Computed values

Bi2Sb2S3Te3, atomically thin sheet
functional: optB86b-vdW
electron affinity: 5.09 eV

zinc sulfide (ZnS) in Cm, Ru atom occupying a Zn lattice site (RuZn) (site 3 of 5), sublattice concentration 1/15
functional: hybrid DFT (HSE06)
remark: doubtful: a missing or small moment may come from starting with too little spin, or none
computed max. energy gap near E_F: 0.533 eV
computed HOMO-LUMO gap: 0.000 eV
total spin moment per cell: 2 Bohr magnetons
maximum local spin moment: 1.378 Bohr magnetons
expt.: undoped ZnS (cubic, F-43m): band gap 3.67 eV (298 K)

PtAu in Cmmm, (100) slab, film thickness 8.3 Å
functional: HSEsol
workfunction: 5.07 eV

Mg3AgIn12 in P4/mmm
functional: hybrid DFT (HSE06)
density of states N(E) averaged over approximately E_F ± 0.4 eV: 0.370 states/eV per atom

SrPtSb in P-6m2, (11-20) surface, 6.8 Å film
functional: MS-B86bl
workfunction: 3.60 eV

TbIr2Ge2 in P4/nmm
functional: mBEEF
density of states N(E) averaged over approximately E_F ± 0.2 eV: 0.753 states/eV per atom
spin polarization near the Fermi level: -38.28 %
maximum local spin moment: 5.767 Bohr magnetons

Sb3Se4 in R-3m
functional: rVV10
frequency of the lowest Γ-point optical mode (negative values denote imaginary frequencies): 36.78 1/cm

KNa2CrO4 in I-42m, (100) slab, film thickness 14.4 Å
functional: hybrid DFT (HSE06)
maximum local spin moment: 0.855 Bohr magnetons